[LAK on r2SCAN geometries] amorphous InGaZnO₄ (a-InGaZnO₄), O atom (bonded to 2 In and 1 Ga at 1.91 to 2.07 Å), defect-free, quenched sample 5 (remark: such values missed their lab check; a learned potential made the glass): C_Q (e²qQ/h) of ¹⁷O = 5.80 MHz